Ga2Al2Sb3P7 (Imm2) by TASK -> average DOS within approximately ±0.4 eV of the Fermi level 0.184 states/eV per atom
Ge4S7Te (Pm) by r2SCAN+D3(BJ) -> average DOS within approximately ±0.4 eV of the Fermi level 0.157 states/eV per atom